Computed values

According to r2SCAN+rVV10, the etch step CHF3(g) → CF2 (near the surface, with no covalent bond to it) + F (on 1 Ga) + H (on 1 N) (CHF3 breaking its C-F bond) on bare GaN(10-10) slab (0.99 nm² slab model) has a scissile F–C bond length in the transition structure of 1.73 Å and a lower limit for the imaginary reaction-coordinate frequency of the activated complex of 765 cm^-1.